First-principles data

At the hybrid DFT (HSE06) level, the S_Si-Sn_Si complex in diamond cubic Si (space group Fd-3m, no. 227) (charge +1, spin 1/2, about C3v symmetry, nucleus: Si with 3 Si at 2.34 to 2.35 Å and 1 S at 2.41 Å, with the most spin, mean of 3 alike) (remark: probably depends on the cell's size; the isotropic part lacks core polarization) shows a smallest-magnitude principal value of the ²⁹Si hyperfine tensor of -15.6 MHz, an intermediate-magnitude principal value of the ²⁹Si hyperfine tensor of -15.7 MHz and a ²⁹Si A-tensor eigenvalue of greatest magnitude of -53.8 MHz.
According to hybrid DFT (HSE06), Cd_Si in 4H-SiC (4H polytype, charge +1, spin 3/2, on the hexagonal site of Si, about C3v symmetry, nucleus: Si with 4 C at 1.86 to 1.88 Å, 1.86 Å from the atom with the most spin, mean of 3 alike, the lower in isotropic coupling's size of 2 such) (remark: the isotropic part lacks core polarization) has a smallest-magnitude principal value of the ²⁹Si hyperfine tensor of 6.60 MHz, an intermediate-magnitude principal value of the ²⁹Si hyperfine tensor of 7.22 MHz and a ²⁹Si A-tensor eigenvalue of greatest magnitude of 7.44 MHz.
At the hybrid DFT (HSE06) level, Se_N in beta-Si3N4 (charge -2, spin 1/2, on the N site with 3 Si at a mean 1.74 Å, about C1 symmetry, nucleus: Si with 4 N at 1.71 to 1.74 Å, 3.02 Å from the atom with the most spin) (remark: this charge is never the stable one; the isotropic part lacks core polarization) shows a smallest-magnitude principal value of the ²⁹Si hyperfine tensor of -57.1 MHz, an intermediate-magnitude principal value of the ²⁹Si hyperfine tensor of -57.2 MHz and a ²⁹Si A-tensor eigenvalue of greatest magnitude of -66.5 MHz.
At the hybrid DFT (HSE06) level, the Mg_Si-Mg_Si complex in α-quartz SiO2 (charge -1, spin 1/2, about C1 symmetry, nucleus: Si with 4 O at 1.60 to 1.61 Å, 6.6 Å from the atom with the most spin) (remark: the isotropic part lacks core polarization) shows a smallest-magnitude principal value of the ²⁹Si hyperfine tensor of -0.38 MHz, an intermediate-magnitude principal value of the ²⁹Si hyperfine tensor of -0.43 MHz and a ²⁹Si A-tensor eigenvalue of greatest magnitude of -0.66 MHz.
According to hybrid DFT (HSE06), Si on B's site next to interstitial H in h-BN (space group P63/mmc) (at the measured lattice, charge +1, spin 1/2, about Cs symmetry, nucleus: Si with 3 N at 1.69 to 1.80 Å, part of the defect and with the most spin) (remark: this charge is never the stable one; the isotropic part lacks core polarization) has a smallest-magnitude principal value of the ²⁹Si hyperfine tensor of -927 MHz, an intermediate-magnitude principal value of the ²⁹Si hyperfine tensor of -929 MHz and a ²⁹Si A-tensor eigenvalue of greatest magnitude of -1118 MHz.
At the hybrid DFT (HSE06) level, the Al_Si-B_Si complex in sinoite (Si2N2O) (charge +1, spin 3/2, about C1 symmetry, nucleus: Si with 1 O at 1.61 Å and 3 N at 1.69 to 1.78 Å, 1.78 Å from the atom with the most spin) (remark: the isotropic part lacks core polarization) shows a smallest-magnitude principal value of the ²⁹Si hyperfine tensor of 9.58 MHz, an intermediate-magnitude principal value of the ²⁹Si hyperfine tensor of 9.82 MHz and a ²⁹Si A-tensor eigenvalue of greatest magnitude of 10.1 MHz.